crystal  space group  theory  result
cubic AlOTi₃  Pm3̄m  r2SCAN  interband ε2 (0.5 eV) 51; interband ε2 (0.75 eV) 41; interband ε2 (1 eV) 23; interband ε2 (1.25 eV) 17; interband ε2 (1.5 eV) 21; interband ε2 (2 eV) 23
rhombohedral CSnY₂  R3̄m  r2SCAN  interband ε2 (0.5 eV) 0.00; interband ε2 (0.75 eV) 2.4; interband ε2 (1 eV) 14; interband ε2 (1.25 eV) 17; interband ε2 (1.5 eV) 20; interband ε2 (2 eV) 11
orthorhombic Ge₂LaTa₄  Cmmm  r2SCAN  interband ε2 (0.5 eV) 62; interband ε2 (0.75 eV) 38; interband ε2 (1 eV) 31; interband ε2 (1.25 eV) 27; interband ε2 (1.5 eV) 23; interband ε2 (2 eV) 19
tetragonal AlIr₄  I4/m  r2SCAN  interband ε2 (0.5 eV) 52; interband ε2 (0.75 eV) 64; interband ε2 (1 eV) 63; interband ε2 (1.25 eV) 55; interband ε2 (1.5 eV) 61; interband ε2 (2 eV) 42
cubic CuHfPdZn  F4̄3m  r2SCAN  interband ε2 (0.5 eV) 84; interband ε2 (0.75 eV) 57; interband ε2 (1 eV) 33; interband ε2 (1.25 eV) 20; interband ε2 (1.5 eV) 13; interband ε2 (2 eV) 7.1
tetragonal Ca₂Ga₃Rh₄Zn  P4̄m2  r2SCAN  interband ε2 (0.5 eV) 80; interband ε2 (0.75 eV) 56; interband ε2 (1 eV) 42; interband ε2 (1.25 eV) 28; interband ε2 (1.5 eV) 25; interband ε2 (2 eV) 17
Ge4SbTe5  Immm  r²SCAN+rVV10  interband ε2 (0.5 eV) 100; interband ε2 (0.75 eV) 70; interband ε2 (1 eV) 63; interband ε2 (1.25 eV) 112; interband ε2 (1.5 eV) 84; interband ε2 (2 eV) 31
hexagonal LaMg₆Y  P6̄m2  r2SCAN  interband ε2 (3 eV) 8.1; interband ε2 (5 eV) 5.4
orthorhombic Ir₃Mo₂Rh₃  Amm2  r2SCAN  interband ε2 (3 eV) 41; interband ε2 (5 eV) 9.6
LaAg2Zn10  Fmmm  r2SCAN  interband ε2 (3 eV) 10; interband ε2 (5 eV) 4.9
MgZrIr4Zn2  P4/mmm  r2SCAN  interband ε2 (3 eV) 15; interband ε2 (5 eV) 9.6
orthorhombic Ag₃Sr₃Zn₈  Immm  r2SCAN  interband ε2 (3 eV) 6.4; interband ε2 (5 eV) 3.6
tetragonal Ca₂Ni₃P₄  P4̄m2  r2SCAN  interband ε2 (0.5 eV) 52; interband ε2 (0.75 eV) 28; interband ε2 (1 eV) 19; interband ε2 (1.25 eV) 14; interband ε2 (1.5 eV) 11; interband ε2 (2 eV) 8.0
heazlewoodite (nickel subsulfide)  -  r2SCAN  interband ε2 (3 eV) 7.3; interband ε2 (5 eV) 4.1
hexagonal C₂Hf₄SZn  P6̄m2  r2SCAN  interband ε2 (0.5 eV) 23; interband ε2 (0.75 eV) 18; interband ε2 (1 eV) 33; interband ε2 (1.25 eV) 27; interband ε2 (1.5 eV) 20; interband ε2 (2 eV) 14
Ti2PS2  R-3m  r²SCAN+rVV10  interband ε2 (3 eV) 10; interband ε2 (5 eV) 7.6